{"compound": "Sr₄Zr₄O₁₁", "space_group": "Amm2, orthorhombic", "method": "vdW-DF-cx", "remark": "doubtful: it includes the strain energy of another functional's geometry", "ΔHf [eV atom⁻¹]": -3.50}
{"compound": "AuVF₆", "space_group": "R3̄, rhombohedral", "system": "+2% uniaxial strain along [0001]", "method": "HSE06", "atomic volume [Å³/atom]": 16.2}